Simulation summary

OH-terminated amorphous TiO₂ (4.1 OH nm⁻²), reaction O-H* + Ru(EtCp)2 → O-Ru(EtCp)* + EtCpH (Ru(EtCp)2 = bis(ethylcyclopentadienyl)ruthenium) at a full inhibitor layer of bis(dimethylamino)dimethylsilane (bound by SiMe2(NMe2)2 + H* → SiC4H12N* + C2H7N; 2.0 per nm²), less one molecule per cell,, 1.46 nm² slab cell, gas phase at 10 Pa
functional: transition-state theory on rev-vdW-DF2//r2SCAN+rVV10
remark: not checked against measurements; one patch of a glass that a learned potential made; with estimated vibrations
Arrhenius desorption energy E_des of the gaseous product, T = 250 °C: 1.36 eV
log10 of the rate coefficient for desorption of the gaseous product in s⁻¹ at 250 °C: 5.1

a-SiO₂, one CH4 molecule, guest stationary in the most stable position of one cell, its centre 3.51 Å from the nearest atom of the empty glass, nearest guest–host pair H–O at 2.87 Å
functional: r2SCAN+rVV10
remark: a learned potential made the glass
highest harmonic vibrational wavenumber of the guest in the rigid glass: 3130 cm-1
2nd highest harmonic vibrational wavenumber of the guest in the rigid glass: 3120 cm-1
harmonic vibrational frequency of the guest's 3rd highest mode with the glass atoms frozen: 3120 cm-1
4th highest harmonic normal-mode frequency of the gas species with the glass network fixed: 3000 cm-1
5th highest harmonic normal-mode frequency of the gas species with the glass network fixed: 1540 cm-1
6th highest harmonic normal-mode frequency of the gas species with the glass network fixed: 1540 cm-1

sinoite (disilicon dinitride oxide), Ru diffusing interstitially, path: the lowest for long-range travel along one line, charge +1
functional: r2SCAN
remark: a rival form or path lies close; the supercell may bias an open shell's anisotropy; not checked against measurements
dE_m/dε for in-plane biaxial strain, (001) plane (ε > 0 in tension): -107 meV/%
strain sensitivity of the diffusion (migration) barrier, ∂Em/∂ε, uniaxial stress along [100], tension positive: -2 meV/%

aqueous oxidation of the Si-Si bond of SiH(OSiH3)(SiH3)-SiH3 (a cluster model of silicon's native oxide) by H2O2, 1 M etchant, +3 explicit H2O, multi-step oxidation
functional: r2SCAN-D4/SMD//B3LYP-D4
remark: this method missed its lab check
G_rel of the reactant complex (RC) at 25 °C, with the infinitely separated reactants set to zero: 27.8 kJ/mol
free energy of the adduct intermediate relative to the isolated reactants at 25 °C: 60.5 kJ/mol
Gibbs energy at 25 °C of the 2nd TS (forming bond Si–O, breaking bonds Si–Si and O–O, 2 hydrogen transfers) minus that of the separated reactants: 60.0 kJ/mol
Gibbs free energy change from the separated reactants to the product complex at 25 °C: -486.9 kJ/mol

reaction 6 Al(C2H5)3(g) + Ru(CO)4(g) → RuAl6(s) + 9 C2H4(g) + 9 C2H6(g) + 4 CO(g)
functional: RPBE//rev-vdW-DF2
remark: this method missed its lab check, putting depositions too far uphill
electronic reaction energy ΔEr: -0.71 eV
ΔG at 200 °C with each gas at 1 bar: -10.12 eV
ΔG at 300 °C with each gas at 1 bar: -11.95 eV
ΔG at 400 °C with each gas at 1 bar: -13.73 eV

amorphous 2:1:1 indium-gallium-zinc oxide, O atom (bonded to 2 In and 1 Ga; 2.49 Å from the defect) at interstitial H (charge -1; as H on metal; nearest metals Zn at 1.7 Å, Zn at 1.8 Å, In at 2.1 Å, In at 3.1 Å and In at 3.3 Å)
functional: r2SCAN
remark: such values missed their lab check; a learned potential made the glass; usually not the lowest form at this charge
nuclear quadrupole coupling constant C_Q of ¹⁷O: 4.49 MHz
asymmetry parameter of the nuclear quadrupole interaction: 0.36

Si(100)-(2×1), with one H on each dimer atom, reaction MoCl5 → MoCl5* (in which the surface's Si-Si bond parts), 1.18 nm² cell, gas at 10 Pa
functional: transition-state theory on optB88-vdW//r2SCAN+rVV10
remark: r2SCAN+rVV10 missed its lab check on sticking probabilities; a spin crossing wasn't calculated; a structure isn't fully relaxed; other bonds change too; with estimated vibrations
common logarithm of the forward reaction rate coefficient (per second, from the adsorbed state) at 250 °C: 2.1

gaseous CoH(CO)2, name: dicarbonylhydridocobalt
functional: CCSD(T)//ωB97X-D3(BJ)
remark: not checked against measurements
vertical IP: 8.57 eV
adiabatic ionization potential: 7.39 eV
vertical EA: 1.03 eV

SiH₃(ads) → SiH₂(ads) + H(ads) on Si-terminated NbSi₂(10-12)
functional: harmonic transition-state theory on optB88-vdW//rev-vdW-DF2
remark: the same calculation in rev-vdW-DF2 missed its lab check on barriers
log10 of the forward rate coefficient in s⁻¹ at 200 °C: 10.4
log10 of the forward rate coefficient in s⁻¹ at 300 °C: 10.9
log10 of the forward rate coefficient in s⁻¹ at 400 °C: 11.2
log10 of the reverse rate constant in s⁻¹ at 300 °C, per site at unit coverages: 8.7

amorphous InGaZnO4 (cooled at 3 K/ps), O atom (bonded to 1 In, 1 Ga and 2 Zn at 1.89 to 2.19 Å), defect-free, quenched sample 7
functional: r2SCAN with semicore states
remark: such values missed their lab check; a learned potential made the glass
nuclear quadrupole coupling constant C_Q of ¹⁷O: 2.90 MHz

the reaction SiClF3* → SiClF2* + F* on Si-terminated tetragonal WSi2(112)
functional: optB88-vdW//rev-vdW-DF2
remark: the same calculation in rev-vdW-DF2 missed its lab check
forward activation barrier from the adsorbed reactant: 0.72 eV
TS energy vs. gas-phase reactant: 0.36 eV

(110)-oriented W with a (2×1) superstructure of O in threefold hollows (one O per two surface W atoms), tetrakis(ethylmethylamido)hafnium adsorbed, A = 1.13 nm² per cell
functional: optB88-vdW//r2SCAN+rVV10
remark: not checked against measurements; crowded by its periodic images
adsorption energy for molecular (undissociated) adsorption, negative if favorable: -2.48 eV

SiH2I2 adsorbed on amorphous Al2O3 with 7.2 OH per nm², coverage 0.90 per nm², intact
functional: HSE06-D3//r2SCAN+rVV10
remark: not checked against measurements; partly dissociated, with a bond stretched by over 18%; one small patch, and a learned potential made the glass; the surface is metastable, as it has a lower form; a bond of the surface opens
E_ads (negative for stable adsorption): -1.60 eV

otherwise clean Si(001)-(2×1) with one subsurface C atom directly below the reaction site, reaction H* + H* → H2(g) (recombinative desorption) at neighbouring atoms of two dimers in one row (Si-H and Si-H), A = 2.36 nm² per surface cell
functional: r2SCAN+rVV10
remark: not checked against measurements; a bare dimer is flat rather than buckled in some state; a state with two lone dangling bonds may have a lower, spin-polarized form
reaction energy to the separated products: 2.24 eV
reaction energy ΔE before by-product desorption, products adsorbed: 2.21 eV
product desorption energy: 0.04 eV

Si–N bond-breaking reaction between OH⁻ and a cluster mimicking silicon nitride (SiF₃-NHSi(OH)₃) under aqueous conditions, associative pathway, 3 additional explicit waters, etchant concentration 1 mol/L
functional: PBE0-D3(BJ)/SMD//B3LYP-D4
remark: this method missed its lab check; ωB97M-V's Si-N barriers are far below those from measured etch rates
largest free energy barrier at 25 °C measured from the reactants or any preceding minimum: 61.2 kJ/mol
per-bond log10 TST rate (rate in s⁻¹) for 1 M etchant at T = 25 °C: 2.1

isolated neutral Cd–Hf diatomic system, lowest-energy electronic solution found, head-on encounter, energy as ECM
functional: scalar-relativistic LDA
remark: not checked against measurements
distance of closest approach at 300 eV: 0.960 Å
distance of closest approach at 1000 eV: 0.726 Å
distance of closest approach at 3000 eV: 0.535 Å

all-amorphous Al₂O₃-on-InGa₃Zn₂O₈ stack, O vacancy with added 2 H (charge +4; 0.7 Å into the amorphous InGa3Zn2O8 from the interface; nearest its centre are O at 1.4 Å, Ga at 1.8 Å and O at 1.9 Å) in a stack
functional: PBEsol on HSE06 geometries
remark: atoms' shifts narrowly missed their lab check; one small model of the interface; includes a wider rearrangement of the stack; the passivant doesn't stay bonded at the defect
defect-induced initial-state O 1s core-level shift for one atom 3.7 Å from the defect center: 0.88 eV
defect-induced initial-state O 1s core-level shift for one atom 3.8 Å from the defect center: 0.85 eV
defect-induced initial-state Zn 2p core-level shift for one atom 3.9 Å from the defect center: 0.66 eV
defect-induced initial-state O 1s core-level shift for one atom 3.9 Å from the defect center: 0.95 eV
defect-induced initial-state Ga 2p core-level shift for one atom 4.0 Å from the defect center: 1.00 eV
defect-induced initial-state Al 2p core-level shift for one atom 4.3 Å from the defect center: 0.94 eV

freestanding (011)-oriented ZrO₂ thin film 8 cation layers thick, cut from the ferroelectric orthorhombic Pca2_1 phase, P ∥ c, 2 H₂O(ads) per face, 38 Å² cell
functional: r2SCAN+rVV10
remark: not checked against measurements; it may have no barrier to the lower form; only metastable
average bond distance in metal layer 7 counting from the positively polarised surface: 2.136 Å
average bond distance in metal layer 8 counting from the positively polarised surface: 2.134 Å

an adlayer of atomic C on Si-terminated C54-TiSi2(111), 1.36 nm² cell
functional: r2SCAN+rVV10//rev-vdW-DF2
remark: not checked against measurements; the surface itself rearranges; at best metastable in rev-vdW-DF2; lies above a mixture of thinner and denser layers in rev-vdW-DF2
adsorbate formation energy averaged over the layer, 11.0 nm⁻², with chemical potentials set by CH₄(g) and H₂(g): 2.24 eV

I atom elimination from WO₂I₂ upon gas-phase electron capture to leave the WO₂I⁻ anion
functional: PBE0-D3(BJ)//ωB97X-D3(BJ)
remark: not checked against measurements; includes a large, rough spin-orbit shift
thermochemical threshold Eth(0 K): 0.81 eV

the reaction (Cp)* → cyclo[CCHCHCHCH]* + H* on Al/Ni-terminated NiAl(110) precovered with 12.8 Al per nm², 0.94 nm² cell
functional: optB88-vdW//rev-vdW-DF2
remark: the same calculation in rev-vdW-DF2 missed its lab check on clean surfaces' barriers; the surface itself rearranges
forward activation barrier from the adsorbed reactant: 1.63 eV

clean (110) facet of Mo, reaction MoO2(acac)2 → C10H13MoO6* + H* (by C-H scission; MoO2(acac)2 = bis(acetylacetonato)dioxomolybdenum) at a full inhibitor layer of acetic acid (bound by AcOH → C2H3O* + O* + ½ H2; 3.9 per nm²), 1.54 nm² slab cell, gas phase at 10 Pa
functional: transition-state theory on r2SCAN+rVV10
remark: not checked against measurements; assumes that the H is carried off; with estimated vibrations
log10 of the site-normalized net reaction rate in s⁻¹ at 150 °C, with competing channels neglected: -29.7
log10 of the site-normalized net reaction rate in s⁻¹ at 250 °C, with competing channels neglected: -21.5
log10 of the site-normalized net reaction rate in s⁻¹ at 350 °C, with competing channels neglected: -16.0

reaction Ru(EtCp)2* → Ru(cyclo[C(CHCH3)CHCHCHCH])(EtCp)* + H* on Ru(0001) precovered with 5.0 H per nm², in-plane cell area 1.59 nm²
functional: harmonic transition-state theory on optB88-vdW//rev-vdW-DF2
remark: the same calculation in rev-vdW-DF2 missed its lab check on clean surfaces' barriers; the search may have missed a lower arrangement of the layer; may be too fast, as any rise to the separated fragments isn't counted
log10 of the forward rate coefficient in s⁻¹ at 200 °C: 7.6
log10 of the forward rate coefficient in s⁻¹ at 300 °C: 8.5
log10 of the forward rate coefficient in s⁻¹ at 400 °C: 9.2

Ta_5 cluster on the clean MgO(100) surface, without surface reaction
functional: PBEsol
remark: the same calculation in r2SCAN+rVV10 missed its lab check; the program warned about an electronic state; the flat form isn't level
energy of the heaped or upright form less the flat-lying form: -2.46 eV